BeHgS<sub>2</sub> (space group Pmn2<sub>1</sub>), (010) facet, 7.6 Å film | TM (remark: doubtful: it includes the strain energy of another functional's geometry) | surface formation energy: 0.34 J/m2
BaZn2Al5 (space group Immm), (100) surface, 10.6 Å film | PET-MAD-S 1.6 (machine-learned potential) | surface formation energy: 0.70 J/m2
TiMo8 (space group I4/mmm), (110) surface, 13.3 Å film | PBEsol | surface formation energy: 3.09 J/m2
Mn<sub>2</sub>GeSe<sub>4</sub> (space group I-42m), (101) facet, 5.1 Å film | PBEsol (remark: not the ground state) | surface formation energy: 0.25 J/m2
Ti<sub>4</sub>IrCo (space group P4/mmm), (101) facet, 11.5 Å film | GAM (remark: doubtful: it includes the strain energy of another functional's geometry) | surface formation energy: 2.85 J/m2
NbNiSn (space group F-43m), (110) facet, 10.5 Å film | LDA | surface formation energy: 1.80 J/m2
MgY2GeO6 (space group R-3), (11-20) surface, 8.1 Å film | SevenNet-0 (machine-learned potential) | surface formation energy: 1.02 J/m2
Hf<sub>5</sub>In (space group P-62m), (10-10) facet, 18.8 Å film | r2SCAN | surface formation energy: 2.22 J/m2
Rb<sub>4</sub>OBr<sub>2</sub> (space group I4/mmm), (100) facet, 13.5 Å film | PBEsol+D3 (remark: doubtful: it includes the strain energy of another functional's geometry) | surface formation energy: 0.30 J/m2
Ir8Cu (space group I4/mmm), (100) surface, 12.1 Å film | r2SCAN+SOC (remark: doubtful: it includes the strain energy of another functional's geometry) | surface formation energy: 3.05 J/m2
Ta<sub>2</sub>Co<sub>2</sub>AlSb (space group I-42d), (110) facet, 6.1 Å film | r2SCAN | surface formation energy: 2.51 J/m2
Zr<sub>4</sub>RhGe (space group I422), (100) facet, 6.5 Å film | PBEsol | surface formation energy: 2.13 J/m2
MgAg<sub>2</sub>TiS<sub>4</sub> (space group I-4), (100) facet, 5.6 Å film | PET-OMAD-S (machine-learned potential) | surface formation energy: 0.38 J/m2
BaCaPt (space group P4/nmm), (101) facet, 12.2 Å film | WC (remark: doubtful: it includes the strain energy of another functional's geometry) | surface formation energy: 0.69 J/m2
ScHf4Rh5 (space group P4/mmm), (110) surface, 6.9 Å film | PET-OMat-S (machine-learned potential) | surface formation energy: 1.41 J/m2
Ti4SnC2Se (space group P-6m2), (11-20) surface, 8.0 Å film | r2SCAN+rVV10 | surface formation energy: 2.27 J/m2